1. GaInMo4C2 (space group P-6m2, no. 187): r2SCAN bulk elastic modulus 194 GPa
2. ZnCaSrP2 (space group Cmc21, no. 36): r2SCAN number of electrons in occupied 3d states per Zn atom 10, occupied Zn 3d band centre relative to the VBM -7.38 eV, number of electrons in occupied 3p states per P atom 4.9, occupied P 3p band centre relative to the VBM -2.01 eV
3. CsVO8N2 (space group P212121, no. 19): r2SCAN density of states effective mass for electrons 8.1 m_0, NC (300 K) 5.8e+20 cm^-3, energy separation to the next conduction band 0.00 eV, hole effective mass mp* 31 m_0, hole DOS mass mdh 16 m_0, Nv at room temperature 1.6e+21 cm^-3
4. Ru4MnTa5 (space group P4/mmm, no. 123): r2SCAN average Bader charge of Ta 1.10 e, average Bader charge of Mn -0.67 e, average Bader charge of Ru -1.21 e